{"compound": "Sc2Mo3O12", "space_group": "Pbcn", "method": "DFT-r2SCAN", "static relative permittivity": 8.9}
{"compound": "La₃O₆B", "space_group": "Cmc2₁", "method": "DFT-r2SCAN", "static relative permittivity": 18.0}
{"compound": "TaLaSiO₆", "space_group": "P312", "method": "DFT-r2SCAN", "static relative permittivity": 21.0}
{"compound": "Au₂CuKS₂", "space_group": "P2/c", "method": "DFT-r2SCAN", "static relative permittivity": 9.9}
{"compound": "TiPdCa₂O₆", "space_group": "P2₁/m", "method": "DFT-r2SCAN", "static relative permittivity": 155.8}
{"compound": "Ba₂O₃H₃I", "space_group": "P6̄2m", "method": "r2SCAN+rVV10", "static relative permittivity": 10.8}
{"compound": "KSbTe₂", "space_group": "R3̄m", "method": "r2SCAN+rVV10", "static relative permittivity": 47.4}
{"compound": "calcite LuBO3", "space_group": "R-3c", "method": "DFT-r2SCAN", "static relative permittivity": 11.8}
{"compound": "rhombohedral BiAgSe₂", "method": "DFT-r2SCAN", "static relative permittivity": 83.4}
{"compound": "GeSi₂O₆", "space_group": "C2", "method": "DFT-r2SCAN", "static relative permittivity": 4.9}
{"compound": "MoScBiO₆", "space_group": "Pca2₁", "method": "DFT-r2SCAN", "static relative permittivity": 22.8}
{"compound": "LiGe₂N₃", "space_group": "Cmc2₁", "method": "DFT-r2SCAN", "static relative permittivity": 9.1}
{"compound": "Ba₃Hf₃O₁₂B₂", "space_group": "P6̄2m", "method": "DFT-r2SCAN", "static relative permittivity": 19.5}
{"compound": "Ti₂Ca₃O₇", "space_group": "Cmc2₁", "method": "DFT-r2SCAN", "static relative permittivity": 74.0, "experiment": "static permittivity = 55 (ceramic, 298 K, at 1 MHz)"}
{"compound": "CaNaSb", "space_group": "P6₃/mmc", "method": "r2SCAN+rVV10", "static relative permittivity": 17.8}
{"compound": "forsterite (Mg₂SiO₄)", "method": "DFT-HSE06", "static relative permittivity": 7.1, "experiment": "static permittivity = 6 (olivine)"}
{"compound": "wurtzite GaN", "method": "DFT-r2SCAN", "static relative permittivity": 9.9, "experiment": "static permittivity = 9 (hexagonal, 298 K)"}
{"compound": "SnCdMgSe₄", "space_group": "Pnma", "method": "DFT-r2SCAN", "static relative permittivity": 14.4}
{"compound": "Pb₂TeSe", "space_group": "R3̄m", "method": "DFT (LDA)", "static relative permittivity": 174.3}
{"compound": "WCs₂O₄", "space_group": "Pnma", "method": "DFT-r2SCAN", "static relative permittivity": 7.2}
{"compound": "cubic ZnLiSb", "method": "DFT-r2SCAN", "static relative permittivity": 21.3}
{"compound": "CsHfF5", "space_group": "P4/m", "method": "r2SCAN+rVV10", "static relative permittivity": 6.6}
{"compound": "monoclinic Ga2S3", "space_group": "Cc", "method": "r2SCAN+rVV10", "static relative permittivity": 9.4, "experiment": "Ga2S3 (γ, F-43m): static permittivity = 7.5 (298 K, infrared reflectivity)"}
{"compound": "VTaCaO₆", "space_group": "P1", "method": "r2SCAN+rVV10", "static relative permittivity": 19.4}